Calculations on cobalt tin fluoride (CoSnF$_7$) in P$\bar{1}$, #2 with r2SCAN+U+rVV10 yield a computed bandgap energy of 2.06 eV.

Calculations on MnCu$_2$ intermetallic in C2/m, #12 with r2SCAN yield an E$_{compound}$ − E$_{competing}$ phases of 33 meV/atom and a DOS(E$_F$) of 0.35 per eV per atom.

With r2SCAN+rVV10, we obtain for ScS2 in P21/c a net spin moment of 0.00 μB per atom.

Calculations on Co$_7$Ni$_2$Al intermetallic in P2/m, #10 with r2SCAN yield a maximum local moment m$_{max}$ of 2.06 μB, a saturation magnetic polarisation J$_s$ of 1.49 T, a Fermi-level spin polarization magnitude of 61 % and a magnetic energy difference ΔE = E$_{other}$ − E$_{FM}$ (lowest-energy other order) of 21 meV per magnetic atom.

Calculations on the (001) surface of thallium indium selenide (Tl$_8$In$_6$Se$_{11}$) in Cm, #8 with r2SCAN+rVV10 (remark: may be polar) yield a specific surface energy of 0.42 J m-2.

With r2SCAN+rVV10, we obtain for Y2MnBBi in Cm (remark: the magnetic order is undecided) a net spin moment of 0.22 μB per atom.

With r2SCAN, we obtain for the (160) surface of divanadium phosphide (V$_2$P) in Amm2, #38 a specific surface energy of 2.29 J m-2.

Calculations on Mo$_{13}$N$_{12}$P$_3$ in P$\bar{6}$2m, #189 (ISPIN = 1) with r2SCAN+rVV10 yield a ΔE$_f$ of -0.54 eV/atom.

Calculations on Bi2SnS5 in C2/m with r2SCAN+rVV10 yield a computed bandgap energy of 1.33 eV.

With r2SCAN+DMFT at 600 K with a fixed double counting, paramagnetic, we obtain for La$_3$Rh$_4$Zn$_4$ intermetallic in Immm, #71 a DMFT spectral gap in the paramagnetic state of 0.0 eV, a m*/m$_{band}$ (DMFT) of 1.04, a linear specific-heat coefficient γ (DMFT, per f.u.) of 10.9 mJ/(mol K²), a maximum DMFT instantaneous local moment √⟨m_z²⟩ of 1.10 μB and a largest PM-state long-lived site magnetic moment along one axis calculated with DMFT of 0.03 μB.

With r2SCAN+rVV10, we obtain for CFGaO$_3$ in P2/c, #13 a net spin moment of 0.00 μB per atom.

Calculations on molybdenum nickel iridium silicide (MoNiIrSi$_2$) in Pnma, #62 with r2SCAN yield a net spin moment of 0.00 μB per atom.

With r2SCAN+U, we obtain for the (0001) surface of lithium chromium rhenium fluoride (LiCr$_2$Re$_2$F$_{15}$) in P6$_3$22, #182 an IP of 5.49 eV.

Calculations on BCCr$_3$ in Pnma, #62 with r2SCAN yield a ΔE$_f$ of -0.07 eV/atom.

With r2SCAN+rVV10, we obtain for LaSbSiZn in P$\bar{4}$m2, #115 a ΔE$_f$ of -0.69 eV/atom.

Calculations on GeMnN$_5$Si$_2$ in P2$_1$/m, #11 with r2SCAN+rVV10 yield a ΔE$_f$ of -0.86 eV/atom.